Computed values

1. MgYCuP2 [P3m1]: rVV10 conduction-band effective mass 0.48 m_e
2. Bi2Al4O9 [Pbam], H at the O position (site 3 of 4), 1 out of 18: LAK (remark: doubtful: it includes the strain energy of another functional's geometry) energy of substitution 6.36 eV
3. (11-20) Pb2CdSeTe2 surface [P3m1], film thickness 8.7 Å: HISS calculated electronic band gap 1.70 eV
4. Mn4Fe3RuNi4Ga4 [P-43m]: PBEsol+DMFT max. long-lived d moment (PM state) 3.148 Bohr magnetons, largest instantaneous d-shell magnetic moment 3.395 Bohr magnetons
5. Ca3LaNi8 [R3m], neutral Ca monovacancy (next to 3 Ca, 1 La and 12 Ni), 36 atoms per supercell: r2SCAN average displacement of first-nearest-neighbor atoms away from the defect site -0.046 angstrom, max. displacement of host atoms 0.669 angstrom
6. Au4CuSn3 [P-6m2]: optPBE-vdW density of states within about 0.4 eV of the Fermi energy 0.392 states/eV per atom
7. YCu4Zn2 [I4/mmm], neutral Cu monovacancy, 28 atoms per supercell: TM density of states within about 0.4 eV of the Fermi energy 0.438 states/eV per atom
8. Cs3Rb2AuSb2 [R-3m]: HSE06 calculated electronic band gap 1.49 eV
9. ZnPS3, ultrathin sheet: r2SCAN electron affinity (EA) 3.23 eV
10. (010) Zr8CN2 surface [C2/m], film thickness 7.7 Å: MS-B86bl (remark: doubtful: it includes the strain energy of another functional's geometry) surface energy per unit area 1.80 J m-2
11. Y4BiAs2Se [P2/m], neutral As monovacancy (site 2 of 2), 32 atoms per supercell: LDA density of states within about 0.4 eV of the Fermi energy 0.321 states/eV per atom
12. ordered Sn0.25Si0.75 [P3m1], Ge at the Si position (site 3 of 9), 1 out of 27: r2SCAN energy of substitution -0.08 eV
13. Ta4B7P [Pmm2], middle impurity pair: OFR2 density of states within about 0.4 eV of the Fermi energy 0.353 states/eV per atom
14. MgAg3 [P63/mmc], (0001) surface, 7.1 Å film: HSE06 density of states within about 0.2 eV of the Fermi energy 0.357 states/eV per atom
15. Y3BiO7 [P-1]: r²SCAN+D3(BJ) calculated widest band gap in the vicinity of the Fermi level 2.125 eV, calculated gap between the highest occupied and lowest unoccupied levels 2.125 eV
16. RhPd, (0001) film, about 9 Å thick ({0001} on the underlying hexagonal axes), with Ni for the outermost Pd: rVV10 total magnetic moment per atom 0.62 μB per atom